{"formula": "MgSc2Zn", "sg": "P4mm", "case": "(110) surface, 11.1 Å film", "xc": "r2SCAN", "average nearest-neighbor distance [Å]": 2.878, "film thickness t from the outermost nuclear positions [Å]": 8.896, "shortest interatomic distance d_min [Å]": 2.771}
{"formula": "WC-type hafnium monosulfide", "xc": "r2SCAN", "volume per atom [A^3/atom]": 17.0}
{"formula": "NaH2I", "sg": "P21/m", "xc": "r2SCAN+D3(BJ)", "remark": "doubtful", "orientationally averaged effective hole mass (harmonic average) [m₀]": 1.287}
{"formula": "TiV2Si6", "sg": "C222", "case": "Nb(V) center, site fraction 1/8", "xc": "r2SCAN", "length of lattice vector a [Å]": 4.625, "lattice parameter b [Å]": 7.982, "lattice parameter c [Å]": 6.411, "average nearest-neighbor distance at the 10-coordinate dopant site [Å]": 2.656, "per-atom volume change ΔV/V0 [%]": 1.440}
{"formula": "ZrAgAl(10-10) surface", "sg": "P-62m", "case": "thickness t = 5.9 Å", "xc": "optPBE-vdW", "near-Fermi-level density of states (DOS, window half-width ≈ 0.2 eV) [states/eV per atom]": 1.228}
{"formula": "Ta2Cr(001) surface", "sg": "I4/mmm", "case": "thickness t = 4.8 Å", "xc": "r2SCAN", "surface formation energy [J/m2]": 2.78}
{"formula": "columbium carbide", "sg": "P63/mmc", "case": "v(C) (q = 0) center (site 1 of 2), supercell of 48 atoms", "xc": "r2SCAN", "near-Fermi-level density of states (DOS, window half-width ≈ 0.4 eV) [states/eV per atom]": 0.388}
{"formula": "HfNbCSn", "sg": "P-3m1", "xc": "PBEsol", "remark": "without LO-TO splitting", "highest Γ-point phonon frequency [cm^-1]": 634}
{"formula": "YSnSe2O", "sg": "P4/nmm", "case": "Se(Sn) (q = 0) center, supercell of 30 atoms", "xc": "LDA", "remark": "doubtful", "near-Fermi-level density of states (DOS, window half-width ≈ 0.4 eV) [states/eV per atom]": 0.230}
{"formula": "Zr2TiNb2N5(110) surface", "sg": "I4mm", "case": "thickness t = 6.6 Å", "xc": "HSE06", "remark": "doubtful: the cell's symmetry or starting geometry may have kept it from a lower structure", "vacuum work function [eV]": 2.36}
{"formula": "zirconium monotelluride", "sg": "P4/nmm", "xc": "rVV10", "calculated energy gap [eV]": 0.00}
{"formula": "Au3Sn2Bi2", "sg": "C2/m", "xc": "HSE06", "enthalpy of formation [eV/atom]": -0.06}